Computed values

PBE run on AuSn8Sb (C222), +1.5% biaxial strain in the (001) plane finished: atomic volume = 28.7 Å³ per atom